{"compound": "ordered InSb0.5As0.5", "space_group": "P-4m2, tetragonal", "system": "ordered, space group P-4m2, 67% unlike pairs", "method": "PBE0", "remark": "doubtful: it includes the strain energy of another functional's geometry", "energy measured from that of the P-4m2 ordering with an unlike-pair fraction of 33% [meV/atom]": 3.324}